Computed values

HISS gives the O interstitial near the interfaces of a Hf<sub>0.5</sub>Zr<sub>0.5</sub>O<sub>2</sub>/SiO<sub>2</sub>/Si(001) gate stack (0.3 Å into the amorphous Hf0.5Zr0.5O2 from interface 2, the first interface of SiO2 with Hf0.5Zr0.5O2, bonded to 1 Hf + 1 O + 1 Zr at charge 0, bonded to 1 Si + 1 Zr at charge -2, Fermi level at the VBM of Si, against O2 molecules) (remark: one site in one model; not checked against measurements) a formation energy of the defect with charge q = 0 of 1.28 eV.
r2SCAN gives (Sr, Ti)-codoped w-GaN with Sr on 25% and Ti on 25% of cation sites (stress-free, one quasi-random Ga24Sr12Ti12N48 cell) (remark: the same calculation in r2SCAN+rVV10 missed its lab check) an ε<sub>xx</sub>^∞ (x ⊥ c) of 6.29 and an optical dielectric constant along the c-axis of 6.26.
HSE06 on r2SCAN geometries predicts that an O atom (bonded to 4 Zn at 1.93 to 2.03 Å) in gallium zinc oxide (amorphous, 1 Ga per 5 Zn) (defect-free, quenched sample 4) (remark: such values missed their lab check; a learned potential made the glass; the sign means little, as η is near 1) has an oxygen-17 quadrupolar coupling C_Q of 1.87 MHz.
r2SCAN-D4/SMD//B3LYP-D4 gives the aqueous cleavage of the Si-N bond of Si(OH)3-NHSi(NH2)3 (a cluster model of silicon nitride) by water (helped by H3PO4) (3 further explicit waters, etchant at 1 mol/L, associative path) (remark: this method missed its lab check) a Gibbs free energy of TS4 (Si–N cleavage and H transfer) relative to the separated reactants at 25 °C of 10.3 kJ/mol and a relative Gibbs energy of the post-reaction complex (25 °C, separated reactants as zero) of -55.4 kJ/mol.
ωB97M-V/C-PCM//B3LYP-D4 gives Si–N bond cleavage by F⁻ in the silicon nitride cluster model SiF<sub>3</sub>-NHSiH<sub>3</sub> in aqueous solution (2 further explicit waters, etchant at 1 mol/L, associative path) (remark: this method missed its lab check; ωB97M-V's Si-N barriers are far below those from measured etch rates) a Gibbs energy of activation at 25 °C taken as the largest increase from the reactants or any preceding minimum of 49.6 kJ/mol and a log10 of the reaction rate per bond in 1/s from the Eyring equation at 25 °C with 1 M etchant of 4.1.
r2SCAN gives an unsupported (110) film with a thickness of 0.73 nm, made of Ta<sub>2</sub>Si (space group I4/mcm) (7 atomic layers, both faces Ta-terminated and cut 0.75 Å above the next Si layer) a N(E<sub>F</sub>) of 0.530 states/(eV atom).
HSE06 predicts that a Ga dangling bond with three N back-bonds plus an added F atom near the interface between HfO<sub>2</sub> and GaN(0001) (0.7 Å into the GaN from interface 1, the Ga face, (0001), of GaN against HfO2) (remark: one site in one model; the site was built around H, so may be tight; a lower structure may be missing; the passivant also bonds to other atoms; not checked against measurements) has a binding energy of F relative to a free F atom (positive if bound), charge state 0 before and after binding of 5.77 eV, an energy gain upon attaching an isolated fluorine atom with the electron chemical potential at the VBM of GaN of 2.89 eV, an E<sub>b</sub> vs. free F atom (E<sub>F</sub> = E<sub>v</sub> + E<sub>g</sub>/2 in GaN, > 0 if bound) of 4.49 eV and an energy released on binding a free F atom with the Fermi level at the bottom of the GaN conduction band of 5.77 eV.
HSE06 ΔSCF on r2SCAN+rVV10 geometries predicts that a C atom (bonded to 3 H and N; C-N 1.42 Å) of intact adsorbed Ta(NMe2)5 on hydroxylated m-ZrO<sub>2</sub>(-111) at a bridging OH coverage of 4.5 nm⁻² (coverage 0.75 per nm²) (remark: its lab check passed, but had no case like this; at best metastable, as a reacted form is lower; a bond of the surface opens) has an E<sub>B</sub>(C 1s) (adsorbate-free surface E<sub>vac</sub> = 0, calibrated to one experimental line) of 289.82 eV.
HSE06 predicts that a ruthenium substitutional on titanium in rhombohedral BaTiO<sub>3</sub> (remark: less sure for a partly filled d or f shell; a charge may not be stable; the host's gap is unsure) has an E(4+/3+) - E<sub>VBM</sub> of 0.05 eV and an E<sub>CBM</sub> - E(4+/3+) of 4.11 eV.
r2SCAN with HSE06 band edges predicts that a silicon substitutional on lanthanum in rhombohedral perovskite LaAlO<sub>3</sub> (in the growth that favours it most, with chemical potentials relative to the elements of 0 eV for Si and -2.75 eV for La) (remark: not checked against measurements) has a formation energy E<sub>f</sub> of the defect with charge +1 for a Fermi level at the top of the valence band of 0.75 eV, a formation energy E<sub>f</sub> of the defect with charge 0 for a Fermi level at the top of the valence band of 4.48 eV, a formation energy E<sub>f</sub> of the defect with charge -1 for a Fermi level at the top of the valence band of 7.74 eV and a formation energy with the Fermi level at midgap of 3.41 eV.
r2SCAN predicts that a silicon monovacancy complexed with interstitial hydrogen in beta-Si<sub>3</sub>N<sub>4</sub> (space group P6<sub>3</sub>/m) (net spin 1 μB at charge -2 and 0 μB at charge -3) (remark: one charge is never the lowest (negative U); such barriers missed their lab check, and real ones can be far lower) has a classical thermal barrier for electron capture from the 1D configuration-coordinate model, starting charge state -2 of 1.85 eV and a Marcus activation energy for hole capture by the defect in charge state -3 of 0.70 eV.
r2SCAN+rVV10 predicts that initially bare Ag(100), after adsorbing 3.0 O per nm² (1.33 nm² cell) (remark: from a provisional projection) has an initial mean ICOHP of intact Ag–Ag backbonds, surface Ag later bonded to 1 added O of -0.65 eV and an average back-bond ICOHP to Ag after surface modification (unbroken bonds, surface Ag with 1 added O) of -0.60 eV.
HSE06 predicts that tungsten at a substitutional site in C (space group Fd-3m) (charge 0, spin 1, about Td symmetry, nucleus: C with 4 C at 1.54 to 1.56 Å, 2.96 Å from the atom with the most spin, mean of 12 alike) has an A<sub>iso</sub>(¹³C) of 0.24 MHz, a dipolar part of the ¹³C hyperfine interaction, (A∥ − A<sub>iso</sub>)/2 of 0.66 MHz, a ∫(ρ↑ − ρ↓) dV over the atom's Voronoi cell of 0.004 electrons and a p-projected spin magnetization within the atom's PAW sphere of -0.001 electrons.
r2SCAN predicts that a Zn atom (bonded to 4 O; 3.39 Å from the defect) at an O vacancy holding one H (charge -1; as H on metal; the missing O was bonded to 2 In and 1 Zn; nearest metals Zn at 1.9 Å, In at 2.1 Å, In at 2.2 Å, Zn at 2.6 Å and Zn at 2.9 Å) in indium zinc oxide (amorphous, 1 In per 3 Zn) (remark: not checked against measurements; a learned potential made the glass; it may ionize in a larger cell; metals trap two of the electrons, and in HSE06 such forms are almost never as stable as charge +1; without the cell's charged background, about 0.2 eV higher per unit of positive charge; with the core hole its sign may differ) has a Zn 1s binding energy shift without final-state effects, relative to the Zn average in the defect-free film of 0.15 eV and an initial-state ΔBE(Zn 1s) vs. the same atom without the defect of 0.05 eV.
r2SCAN gives interstitial argon in IrAl (space group Pm-3m) (most stable site, Ar next to 4 Al and 2 Ir) (remark: the real crystal is probably full of vacancies, unlike this ideal one) a closest Ar-Al contact of 2.14 Å, a closest Ar-Ir contact of 2.21 Å and an Ar offset from the nearest ideal Ir position of 1.67 Å.
HSE06 predicts that a Si vacancy near the interface of HfO<sub>2</sub>/SiO<sub>2</sub> on Si<sub>0.75</sub>Ge<sub>0.25</sub>(001) pseudomorphically strained to Si (1.6 Å into the Si0.75Ge0.25 from interface 4, the lower (001) face of Si0.75Ge0.25 against SiO2, at a site bonded to 4 Si) (remark: one site in one model) has a net magnetic moment (spin only) in charge state -2 of 0.00 μB and a d<sub>min</sub>(Si–Si) across the vacancy, q = -2 of 3.11 Å.
RPBE//rev-vdW-DF2 predicts that Al(CH<sub>3</sub>CH(CH<sub>2</sub>)CH<sub>3</sub>)F* → AlF* + CH<sub>3</sub>CH(CH<sub>2</sub>)CH<sub>3</sub>* on the Al-terminated Ni<sub>2</sub>Al<sub>3</sub>(10-11) surface (remark: this method puts whole depositions too far uphill) has a reaction energy for separately adsorbed reactants and products of -0.41 eV.
rev-vdW-DF2 gives an ordered monolayer of the phosphonic acid C2H7O3P (R-PO(OH)2 → RPO3H* + ½ H2, R = ethyl) on pristine (111) facet of Rh (3.22 molecules per nm², 1 per cell) (remark: this kind of calculation missed its lab check; such changes were mostly too negative) a work-function modification Δϕ due to the coating of -1.48 eV.
r2SCAN+rVV10 gives an unsupported 8-cation-layer (110) slab cleaved from ferroelectric o-HfO<sub>2</sub> (Pca21) (polar axis c, at +3% biaxial strain, bare) (remark: not checked against measurements; it may have no barrier to the lower form; only metastable) a surface formation energy (mean of both faces, relative to the equally strained crystal) of 1.90 J/m², an excess energy over the strain-free bulk monoclinic polymorph (P21/c) of 698.8 meV per cation, an E − E<sub>min</sub> (E<sub>min</sub>: lowest energy found for this film) of 16 meV per cation and a vacuum-level difference ΔE<sub>vac</sub> between the two sides (absolute value) of 0.00 eV.
HSE06 on r2SCAN geometries gives W-doped rutile GeO<sub>2</sub> (P42/mnm) with 6.25% of the Ge sites substituted (2.2×10²¹ cm⁻³) (periodic array of neutral dopants, at the undoped r2SCAN lattice, site symmetry mmm, no spin-orbit coupling) (remark: not checked against measurements; another form is close in energy, and other methods may prefer it) an average energy of the next-to-lowest minority-spin W d band within the conduction band, from the valence band edge of 6.00 eV, a band bottom of the second-lowest minority spin W d resonance in the conduction band relative to E<sub>V</sub> of 5.87 eV, an E<sub>max</sub> of the second-lowest minority-spin W d level in the CB, referenced to the valence band maximum of 6.20 eV, a filling of the second-lowest minority-spin W d level in the conduction band of 0.0 % and a W character of the second-lowest minority-spin W-d level in the CB of 71 %.
r2SCAN+rVV10 predicts that a platinum substitutional on gallium in ordered Ga<sub>0.5</sub>Al<sub>0.5</sub>Sb (space group P-4m2) (an ordered alloy) has a shortest Pt–Sb separation, defect charge 0 of 2.58 Å, an off-centre displacement of the Pt atom at charge 0 of 0.11 Å, a shortest Pt–Sb separation, defect charge -2 of 2.58 Å and an off-centre displacement of the Pt atom at charge -2 of 0.06 Å.
r2SCAN+rVV10 predicts that the reaction O-SiMe2(NMe2)* + H2O → O-SiMe2(OH)* + HNMe2 (co-reactant's ligand exchange; following O-H* + SiMe2(NMe2)2 → O-SiMe2(NMe2)* + HNMe2; the grafted Si is bonded to one O of the surface) on amorphous SiO<sub>2</sub> with 4.1×10¹⁴ OH/cm² (1.45 nm² cell) (remark: this method missed its lab check on barriers; a higher saddle may lie on the way; one patch of a glass that a learned potential made; the saddle covers only a later part of the step; the saddle covers only part of the step) has an activation energy of the reverse reaction starting from the adsorbed products of 0.87 eV.
r2SCAN+rVV10 predicts that the reaction As-Se + HF → As-F + H-Se of one molecule with one As-Se bond in a-As<sub>2</sub>Se<sub>3</sub> (at one 2.41 Å bond picked as typical, with the attacked As bonded to 3 Se, and the leaving Se to 2 As at an angle of 94° to the bond, with the molecule beside it, before it reacts) (remark: a learned potential made the glass) has a net Bader charge of the arsenic atom under attack of 0.52 e, a Bader charge q(Se) of the leaving atom of -0.34 e, a net atomic charge of the molecule's F from Bader analysis of -0.82 e and an AIM charge on the hydrogen atom being transferred of 0.72 e.
HISS predicts that Zn_Al near the a-Al<sub>2</sub>O<sub>3</sub>/a-InGa<sub>3</sub>Zn<sub>2</sub>O<sub>8</sub> interface (0.7 Å into the amorphous Al2O3 from interface 1, at a site bonded to 6 O, Fermi level at the VBM of amorphous InGa3Zn2O8, against hcp Zn and fcc Al) (remark: one site in one model; a hybrid's energy for a metal is a doubtful reference; not checked against measurements) has a formation energy of the defect with charge q = 0 of 6.67 eV and a formation energy of the defect with charge q = -1 of 7.59 eV.